First-principles data

## YC2 (space group C2/m)
DFT-r2SCAN results
colour CIELAB (L*): 67
colour CIELAB (a*): 1
colour CIELAB (b*): 2
colour CIELAB (C*): 2

## tetragonal TaCoIr₂ (space group P4/mmm, #123)
DFT-r2SCAN results
colour CIELAB (L*): 79
colour CIELAB (a*): 1
colour CIELAB (b*): -4
colour CIELAB (C*): 4

## tetragonal TaV₂Fe₃ (space group P4/mmm, #123)
DFT-r2SCAN results
colour CIELAB (L*): 76
colour CIELAB (a*): 3
colour CIELAB (b*): -1
colour CIELAB (C*): 3

## orthorhombic Hf₂TiC₃ (space group Pnma, #62)
DFT-r2SCAN results
colour CIELAB (L*): 72
colour CIELAB (a*): 1
colour CIELAB (b*): 2
colour CIELAB (C*): 2

## orthorhombic ZrTi₂Nb (space group Pmma, #51)
DFT-r2SCAN results
colour CIELAB (L*): 81
colour CIELAB (a*): 2
colour CIELAB (b*): 4
colour CIELAB (C*): 5

## orthorhombic BaMgPd₂ (space group Pmmn, #59)
DFT-r2SCAN results
colour CIELAB (L*): 75
colour CIELAB (a*): -1
colour CIELAB (b*): 9
colour CIELAB (C*): 10

## tetragonal CaIrSn₃ (space group I4mm, #107)
DFT-r2SCAN results
colour CIELAB (L*): 78
colour CIELAB (a*): -1
colour CIELAB (b*): 2
colour CIELAB (C*): 2

## ReAl6 (space group Cmcm)
DFT-r2SCAN results
colour CIELAB (L*): 79
colour CIELAB (a*): 2
colour CIELAB (b*): -1
colour CIELAB (C*): 2

## monoclinic La₆C₂NCl₃ (space group C2/m, #12)
DFT-r2SCAN results
colour CIELAB (L*): 50
colour CIELAB (a*): 10
colour CIELAB (b*): -2
colour CIELAB (C*): 11

## orthorhombic ordered TiGa₀.₅Al₂.₅ (space group Pbam, #55)
DFT-r2SCAN results
colour CIELAB (L*): 75
colour CIELAB (a*): -4
colour CIELAB (b*): 2
colour CIELAB (C*): 5

## orthorhombic V₄Cr₃Co (space group Pmmm, #47)
DFT-r2SCAN results
colour CIELAB (L*): 80
colour CIELAB (a*): 0.00
colour CIELAB (b*): -2
colour CIELAB (C*): 2

## orthorhombic Sr₃In₂Sn₂ (space group Immm, #71)
DFT-r2SCAN results
colour CIELAB (L*): 74
colour CIELAB (a*): -4
colour CIELAB (b*): -3
colour CIELAB (C*): 5